DFT results

SiSn in P3m1, No. 156 was studied in PET-MAD-S 1.6 (machine-learned potential), where its E_form equals 0.21 eV per atom.
Within GGA-PBE, Fe3Cd9Si in P63/mmc is found to have an E_form of 0.04 eV per atom.
Hg₂MgZnS₄ in P3m1, No. 156 (ordering with P3m1 symmetry, 10% of pairs unlike) was studied in GGA-PBEsol, where its E_form equals -0.62 eV per atom.
Hf₃ZrC₂N₂ in P4mm, No. 99 was studied in GGA-PBE, where its E_form equals -1.43 eV per atom.
NbSiO4 in Cmmm was studied in r²SCAN, where its E_form equals -2.78 eV per atom.
RhCuAl₂ in Fm3̄m, No. 225 was studied in GGA-PBE, where its E_form equals -0.62 eV per atom.
In the lab, RbI (Fm-3m) shows a formation enthalpy of -80.6 kcal/mol (single crystal, 298 K). Within LAK, B1 rubidium iodide is found to have an E_form of -1.86 eV per atom.
Au₂PbPSb in Amm2, No. 38 was studied in GGA-PBEsol, where its E_form equals 0.06 eV per atom.